{"compound": "Ir5 Nb1 Ti6", "space_group": "Immm", "method": "r2SCAN", "Bader volume averaged over Ti sites [Å^3]": 9.2, "Bader volume averaged over Nb sites [Å^3]": 17.1, "Bader volume averaged over Ir sites [Å^3]": 21.7}
{"compound": "Al1 O24 P6 Ta3", "space_group": "R3", "method": "r2SCAN", "aluminum electric field gradient (Vzz) [×10²¹ V/m²]": 0.063, "quadrupole asymmetry parameter for aluminum": 0.00, "unsigned quadrupole coupling constant (QCC) of Al [MHz]": 0.224, "highest-frequency Al NQR line [MHz]": 0.067}
{"compound": "Ca2YNpO6", "space_group": "R3", "method": "HSE06", "calculated VBM–CBM gap [eV]": 3.16}
{"compound": "Ba1 Cu1 Si1", "space_group": "P2_13", "method": "r2SCAN", "unsigned quadrupole coupling constant (QCC) of Cu [MHz]": 32.8, "highest-frequency Cu NQR line [MHz]": 16.4, "silicon electric field gradient (Vzz) [×10²¹ V/m²]": 1.03, "quadrupole asymmetry parameter for silicon": 0.00}
{"compound": "Cl6 Cu1 Rb2 Yb1", "space_group": "Fm-3m", "method": "r2SCAN+rVV10", "calculated VBM-to-CBM gap of the insulating spin channel [eV]": 4.11}
{"compound": "Ag2 Al1 Sc4 Zn1", "space_group": "R-3m", "method": "r2SCAN", "remark": "metallic, and in good metals electrons carry most of the heat", "ratio of bulk to shear moduli (K/G)": 2.41, "longitudinal elastic wave velocity (vl) [km s⁻¹]": 5.06, "transverse speed of sound [km s⁻¹]": 2.62, "Debye velocity [km s⁻¹]": 2.93, "Debye temperature [K]": 323, "theoretical minimum κL [W m-1 K-1]": 0.79}
{"compound": "Ba2 Ga1 P1 Si1", "space_group": "P2_1/m", "method": "r2SCAN+rVV10", "G-modulus [GPa]": 16.6, "Young modulus [GPa]": 42.9, "Poisson's ratio": 0.29, "theoretical density [g cm⁻³]": 4.23, "bulk modulus under hydrostatic loading [GPa]": 32.8, "AU": 1.5}
{"compound": "KScGeS4", "space_group": "P21/m", "method": "r2SCAN+rVV10 shifted to the HSE06 gap", "calculated absorption onset relative to the band gap [eV]": 0.42, "photon energy at which the direct absorption coefficient reaches 10 μm⁻¹ [eV]": 3.83, "589 nm absorption coefficient due to k-conserving transitions [per μm]": 0.00, "ideal PCE at 0.5 μm absorber thickness (direct transitions only) [%]": 3.2}